DFT results

With HISS+SOC, we obtain for the (010) surface of CaLa2HfO6 (P21/c) (11.9 Å film) an ionization potential (IP) of 6.75 eV.
Calculations on the (100) D023 Ag3Mg surface (d_slab = 4.1 Å) with PBEsol (remark: doubtful) yield a DOS within ~0.2 eV of EF of 0.455 states/eV per atom.
Calculations on the neutral Se self-interstitial in ZnCd5SeTe5 (Cm, No. 8) (36 atoms per supercell) with r2SCAN yield a largest displacement of a host atom of 1.361 Å.
With mBEEF, we obtain for OsScGe (P-62m, No. 189) a DOS within ~0.2 eV of EF of 0.271 states/eV per atom.
With optPBE-vdW, we obtain for the (110) ZnAuGe surface (F-43m, No. 216) (d_slab = 6.4 Å) a WF of 4.67 eV.
Calculations on the (110) Hg2SSe surface (I-42d, No. 122) (d_slab = 12.7 Å) with HSE06 yield a conduction band minimum below the vacuum level of 4.83 eV.
Calculations on P on the C site in LaCO (C2/m, No. 12) (on 1 of 8 sublattice sites) with rMS-RPBEl yield a net μ_spin per cell of 0.999 μ_B and a maximum atom-resolved spin moment of 0.198 μ_B.
Calculations on a (110) film of Mn2CoZn (about 8 Å thick, with Ge for the outermost Zn) with HSE06 yield a calculated bandgap energy of 0.00 eV.